At the mBEEF level, a neutral native tellurium interstitial in triclinic Ga8Te3SeS4 (P1, no. 1) (32 atoms per supercell, pure elements as reference) (remark: doubtful: it includes the strain energy of another functional's geometry) shows a formation enthalpy of 2.39 eV.
According to DFT-r2SCAN, a neutral oxygen vacancy (site 1 of 4) in monoclinic CoP2O7 (C2, no. 5) (30 atoms per supercell, pure elements as reference) has a formation enthalpy of 0.01 eV.
According to DFT-HSE06, neutral antisite tellurium on the scandium sublattice in rhombohedral Sc2SbTe (R-3m, no. 166) (28 atoms per supercell, pure elements as reference) (remark: doubtful: it includes the strain energy of another functional's geometry) has a formation enthalpy of 2.91 eV.
According to MACE-MPA-0 (machine-learned potential), a neutral Al-on-Ga antisite (4-fold site) in Ca2ZnGa3Al4 (P-4m2) (30-atom cell, from the pure elements) has a formation enthalpy of 0.19 eV.